First-principles data

formula  space group  method  equilibrium volume predicted by a machine-learned interatomic potential [Å3/atom]  formation energy ΔE_f with structures relaxed and evaluated by a machine-learned interatomic potential [eV/atom]  ΔE_MLIP vs. competing phases (all phases MLIP-relaxed) [meV/atom]
Zr₃C  Pnma, #62  the learned potential PET-MAD, at its own relaxed structure and not DFT's  17.97  -0.275  275
Bi₂IrO₆  P312, #149  the learned potential PET-MAD, at its own relaxed structure and not DFT's  13.95  -1.009  59